Computed values

ScTaMoIr in F4̄3m, cell parameters taken from TiTaMoIr | r²SCAN | mean nearest-neighbour (NN) spacing 2.730 Å | average nearest-neighbor distance at the 8-coordinate Sc site 2.730 Å
Nb₂BiS₆ in C2/m, -1.5% biaxial strain parallel to (001), zero out-of-plane strain | r²SCAN | mean nearest-neighbour (NN) spacing 2.441 Å | shortest bond length from Nb to its first coordination sphere 2.383 Å | longest center-to-vertex distance in the Nb coordination polyhedron 2.528 Å
Pb₂GeCl₆ in C2/m, cell parameters taken from Pb₂GeBr₆ | rVV10 | mean nearest-neighbour (NN) spacing 2.901 Å | average nearest-neighbor distance at the 3-coordinate Cl site 2.901 Å
2H-VS₂, sheared by +2.4% between the [11̄00] and [0001] axes | rev-vdW-DF2 | mean nearest-neighbour (NN) spacing 2.348 Å | shortest bond length from S to its first coordination sphere 2.347 Å | longest center-to-vertex distance in the S coordination polyhedron 2.353 Å